HfCuSi(001) slab (I4/mmm, no. 139)
functional: r²SCAN
E_surf: 1.99 J m-2